Simulation summary

Calculations on an arsenic atom occupying a silicon lattice site next to a carbon atom occupying an oxygen lattice site in alpha-quartz SiO2 (P3221) (N↑ − N↓ equivalent to 1 μB at q = 0 and 0 μB at q = -1) with HSE06 (remark: it has rearranged away from the named sites; such energies were too low in their lab check) yield a vertical optical emission energy, conduction band to defect, charge 0 before capture of 1.34 eV, a Franck-Condon photoionization energy for electron release from charge -1 of 3.78 eV, a vertical luminescence energy for valence-band hole capture, initial defect charge -1 of 4.04 eV and a vertical photoionisation energy for hole release from charge state 0 of 6.49 eV.
With HSE06, we obtain for a vacancy on the zinc sublattice in cubic ZnTe (N↑ − N↓ equivalent to 0 μB at q = 0 and 1 μB at q = -1) (remark: the spin is unsure; such energies were too low in their lab check) a vertical optical emission energy, conduction band to defect, charge 0 before capture of 0.44 eV and a vertical photoionisation energy for hole release from charge state 0 of 1.81 eV.
Calculations on an iridium atom occupying a titanium lattice site in rutile (TiO2) (N↑ − N↓ equivalent to 2 μB at q = +1 and 1 μB at q = 0) with r²SCAN (remark: depends on the cell's size; such energies were too low in their lab check) yield a vertical optical emission energy, conduction band to defect, charge +1 before capture of 0.63 eV and a Franck-Condon photoionization energy for electron release from charge 0 of 1.81 eV.
With HISS, we obtain for C on O's site next to La on Hf's site in monoclinic HfO2 (P21/c) (on the O site with 3 Hf neighbours at a mean 2.08 Å, net spin 1 μB at charge +2 and 2 μB at charge +1, in a metastable form at charge +2) (remark: it has rearranged away from the named sites; one charge is never the lowest (negative U); the host also self-traps holes; such values missed their lab check) a vertical luminescence energy for valence-band hole capture, initial defect charge +1 of 1.34 eV and a vertical photoionisation energy for hole release from charge state +2 of 4.41 eV.
With HISS, we obtain for a substitutional nitrogen impurity next to a substitutional tin impurity in diamond-cubic Ge (Fd-3m) (N↑ − N↓ equivalent to 0 μB at q = +1 and 1 μB at q = 0) (remark: such values missed their lab check) a vertical optical emission energy, conduction band to defect, charge +1 before capture of 0.44 eV, a Franck-Condon photoionization energy for electron release from charge 0 of 0.51 eV, a vertical luminescence energy for valence-band hole capture, initial defect charge 0 of 0.55 eV and a vertical photoionisation energy for hole release from charge state +1 of 0.62 eV.
Calculations on W on Hf's site next to interstitial H in HfZrO4 (Pc) (net spin 1 μB at charge 0 and 2 μB at charge -1, in a metastable form at charge 0) with HISS (remark: the host also self-traps holes; such values missed their lab check) yield a vertical luminescence energy for valence-band hole capture, initial defect charge -1 of 3.27 eV and a vertical photoionisation energy for hole release from charge state 0 of 5.63 eV.
Calculations on a substitutional platinum impurity next to fluorine at an interstitial site in diamond cubic Si (μ_tot(q = 0) = 1 μB, μ_tot(q = -1) = 0 μB, q = 0 in a metastable atomic configuration) with r²SCAN (remark: such energies were too low in their lab check) yield a vertical optical emission energy, conduction band to defect, charge 0 before capture of 0.31 eV, a Franck-Condon photoionization energy for electron release from charge -1 of 0.52 eV, a vertical luminescence energy for valence-band hole capture, initial defect charge -1 of 0.25 eV and a vertical photoionisation energy for hole release from charge state 0 of 0.46 eV.
With HSE06, we obtain for a gallium-on-arsenic antisite defect in zinc-blende GaAs (F-43m) (N↑ − N↓ equivalent to 1 μB at q = -1 and 0 μB at q = -2) (remark: such energies were too low in their lab check) a vertical optical emission energy, conduction band to defect, charge -1 before capture of 0.35 eV, a Franck-Condon photoionization energy for electron release from charge -2 of 0.80 eV, a vertical luminescence energy for valence-band hole capture, initial defect charge -2 of 0.55 eV and a vertical photoionisation energy for hole release from charge state -1 of 1.00 eV.
With HSE06, we obtain for a fluorine atom occupying an oxygen lattice site next to a lithium atom occupying a zinc lattice site in InGaZnO4 (P2/m) (ordered cations, at the O site with nearest neighbours 3 In + 1 Zn (d_avg = 2.12 Å), spin moment 2 μB in the +2 charge state and 1 μB in the +1 charge state) (remark: one charge would lose its carrier to a band; such energies were too low in their lab check) a vertical optical emission energy, conduction band to defect, charge +2 before capture of 1.92 eV and a vertical photoionisation energy for hole release from charge state +2 of 1.10 eV.
With HISS, we obtain for an arsenic atom occupying an aluminum lattice site in α-Al2O3 (R-3c) (N↑ − N↓ equivalent to 0 μB at q = +2 and 1 μB at q = +1) (remark: one charge is never the lowest (negative U); such values missed their lab check) a vertical optical emission energy, conduction band to defect, charge +2 before capture of 2.29 eV, a Franck-Condon photoionization energy for electron release from charge +1 of 6.73 eV, a vertical luminescence energy for valence-band hole capture, initial defect charge +1 of 2.71 eV and a vertical photoionisation energy for hole release from charge state +2 of 7.15 eV.
Calculations on an arsenic-on-boron antisite defect in cubic BAs (F-43m) (N↑ − N↓ equivalent to 1 μB at q = +1 and 0 μB at q = 0) with DD-r2SCAN (remark: such values missed their lab check) yield a vertical optical emission energy, conduction band to defect, charge +1 before capture of 0.54 eV, a Franck-Condon photoionization energy for electron release from charge 0 of 0.65 eV, a vertical luminescence energy for valence-band hole capture, initial defect charge 0 of 1.23 eV and a vertical photoionisation energy for hole release from charge state +1 of 1.34 eV.
Calculations on Cu on Y's site in cubic Y2O3 (Ia-3) (on the Y site with 6 O neighbours at a mean 2.28 Å, net spin 1 μB at charge -1 and 0 μB at charge -2) with HSE06 (remark: it has rearranged away from the named sites; the host also self-traps holes; such energies were too low in their lab check) yield a vertical luminescence energy for valence-band hole capture, initial defect charge -2 of 1.89 eV and a vertical photoionisation energy for hole release from charge state -1 of 5.07 eV.
With DD-r2SCAN, we obtain for a titanium atom occupying a zirconium lattice site in monoclinic ZrO2 (N↑ − N↓ equivalent to 0 μB at q = 0 and 1 μB at q = -1) (remark: such values missed their lab check) a vertical optical emission energy, conduction band to defect, charge 0 before capture of 0.91 eV and a Franck-Condon photoionization energy for electron release from charge -1 of 3.04 eV.
Calculations on S on O's site next to a vacancy of Ga in beta-Ga2O3 (C2/m) (on the Ga site with 4 O neighbours at a mean 1.84 Å and the O site with 3 Ga neighbours at a mean 1.91 Å, net spin 1 μB at charge -2 and 0 μB at charge -3) with HISS (remark: one charge is never the lowest (negative U); such values missed their lab check) yield a vertical optical emission energy, conduction band to defect, charge -2 before capture of 0.70 eV and a Franck-Condon photoionization energy for electron release from charge -3 of 2.81 eV.
Calculations on a sodium atom occupying an indium lattice site in zinc-blende InP (N↑ − N↓ equivalent to 1 μB at q = -1 and 0 μB at q = -2) with DD-r2SCAN (remark: such values missed their lab check) yield a vertical optical emission energy, conduction band to defect, charge -1 before capture of 0.61 eV and a vertical photoionisation energy for hole release from charge state -1 of 0.87 eV.
With HISS, we obtain for Pd on Al's site in wurtzite AlN (P63mc) (net spin 1 μB at charge -2 and 0 μB at charge -3) (remark: such values missed their lab check) a vertical optical emission energy, conduction band to defect, charge -2 before capture of 0.59 eV, a Franck-Condon photoionization energy for electron release from charge -3 of 2.40 eV, a vertical luminescence energy for valence-band hole capture, initial defect charge -3 of 4.22 eV and a vertical photoionisation energy for hole release from charge state -2 of 6.02 eV.